Computed values

formula & space group & functional & result \\
\hline
iron(II) diphosphate & C2/m & r2SCAN+U & hole effective mass at 3° from [101] 16 m_e \\
AlLiOS & Pmc2$_1$ & r²SCAN & mean Li Bader volume 3.6 Å3; mean Al Bader volume 4.1 Å3; mean O Bader volume 18.6 Å3; mean S Bader volume 34.1 Å3 \\
Ce$_2$KSe$_6$Tl$_3$ & C2/m & r2SCAN+rVV10 & cerium 4f occupation number per atom 1.0; normalized first moment of the occupied Ce 4f projected density of states about the VBM -1.12 eV; selenium 4p occupation number per atom 4.5; normalized first moment of the occupied Se 4p projected density of states about the VBM -1.97 eV \\
LuO$_3$RbZn & Cmcm & r²SCAN & E_above_hull 63 meV atom⁻¹; cohesive energy 4.96 eV/atom; crystallographic density D$_x$ 6.28 g/cm^3 \\